Simulation summary

| Crystal | Space group | Case | Method | Result |
|---|---|---|---|---|
| Pb6S2SeTe3 | Pmmm, orthorhombic | under biaxial strain of +1.5% in the (001) plane | PET-OMat-S (machine-learned potential) | energy relative to the unstrained cell 3.278 meV/atom; mean in-plane stress, positive in tension 1.068 GPa |
| CoPt2Ni3Si6 | P4mm | - | PBEsol | volume 12.4 Å³/atom |